DFT results

Crystal, Space group, System, Theory, Result
CoFe₅Mn, "Cm, No. 8", -, GGA-PBE, mean atomic volume 11.4 A^3/atom
O₄RuTa, "P2₁/c, No. 14", +1.2% uniaxial strain parallel to [001], MACE-MPA-0 (machine-learned potential), E_strained − E_unstrained 1.245 meV atom⁻¹; uniaxial stress (tension positive) 3.168 GPa
BiSbSeTe₂, -, two-dimensional (2D) nanosheet, PET-OMAD-S (machine-learned potential), formation energy from the elements -0.22 eV atom⁻¹
CoFe₄Ni₂Pd, "Amm2, No. 38", +1.5% biaxial strain parallel to (001), GGA-PBEsol, DOS near EF (about ±0.2 eV) 0.960 states/eV per atom; spin polarization near EF -65.91 %; maximum spin magnetic moment on a single atom 2.672 Bohr magnetons; E_strained − E_unstrained 5.242 meV atom⁻¹; mean in-plane stress σ∥ (positive = tensile) 4.804 GPa